Q: What does rev-vdW-DF2 give for PbGe$_3$Se$_4$ (space group Pm)?
A: The calculated smallest direct gap is 0.724 eV.